monoclinic Sn4Zn2Sr3 (C2/m) by DFT-HSE06 -> DOS within ~0.4 eV of EF 0.187 states/eV per atom
SnPt7Al4 (Cm), close pair by HISS -> DOS within ~0.4 eV of EF 0.231 states/eV per atom
cubic CuAu3 (Pm-3m), rhodium substitutional on copper (Rh_Cu), 1-in-8 replacement by DFT-PBEsol -> DOS within ~0.4 eV of EF 0.354 states/eV per atom
C38-type manganese aluminum germanide, bismuth substitutional on germanium (Bi_Ge), 1-in-8 replacement by DFT-PBEsol -> DOS within ~0.4 eV of EF 0.562 states/eV per atom, spin polarisation of the electronic states near the Fermi level -40.72 %, total spin moment ms of the cell 13.12 μB, maximum site-projected spin moment 1.946 μB